HfTi4NbN6 [P3m1], substitutional tin impurity at the titanium site (site 1 of 4), site fraction 1/16 | r2SCAN (remark: doubtful: the cell isn't fully relaxed) | density of states within about 0.4 eV of the Fermi level 0.422 states/eV per atom
MgAuIn [F-43m], substitutional tin impurity at the indium site, site fraction 1/16 | MACE-MPA-0 (machine-learned potential) | substitution energy -0.2 eV
NbRu6Al5(001) surface [Immm], t_film = 12.7 Å | SG4 | work function 4.7 eV
HgZn2Te3 [Cm], neutral tellurium on the mercury site, supercell size: 30 atoms | r2SCANh | calculated widest gap near the Fermi level 1.405 eV | calculated gap between filled and empty levels 1.405 eV
TiNbSi4 [C2/m] | r2SCAN | formation energy -0.5 eV per atom
RhPtGa4 [P4/mmm], neutral rhodium vacancy, supercell size: 48 atoms | r2SCAN | mean outward shift of the defect site's first shell of neighbours -0.131 Å | largest shift of a host atom 0.132 Å
Sn2GeSi11 [Cm], substitutional lead impurity at the tin site (site 1 of 2), site fraction 1/6 | MACE-MPA-0 (machine-learned potential) | substitution energy 0.8 eV
RbY2TlS4 [P-6m2] | HISS | calculated smallest direct gap 3.955 eV | hole mass (harmonic mean over directions) 1.001 m_e